Calculated properties

With PBEsol on HSE06 geometries, we obtain for a hydrogen–aluminum defect pair (Hᵢ–Al_La) in hexagonal lanthanum oxide (charge 0, spin 1/2, about C1 symmetry, nucleus: La with 7 O at 2.33 to 2.92 Å, 3.74 Å from the atom with the most spin) (remark: this charge is never the stable one; the cell is far too small for this state; the isotropic part lacks core polarization) an isotropic part of the ¹³⁹La hyperfine tensor of 56.5 MHz and an anisotropic HF constant b of ¹³⁹La (defined by A∥ = a + 2b) of 5.95 MHz.